Computed values

Within PBEsol, Ta2NbTiN4 (Pmm2) is found to have a N(E) within ~0.2 eV of E_F of 0.446 states/eV per atom, a G_VRH of 218.5 GPa, a Young's modulus E in the Hill approximation of 536.8 GPa, a Poisson's ratio (Voigt–Reuss–Hill average) of 0.229, a speed of sound (longitudinal, polycrystalline) of 7.451 km s⁻¹ and a shear sound speed (polycrystalline) of 4.420 km s⁻¹.